DFT results

formula & space group & case & functional & net moment [μB per atom] \\
\hline
Fe4Co & Fmmm & +3% uniaxial strain along [100] & GGA-PBEsol & 2.21 \\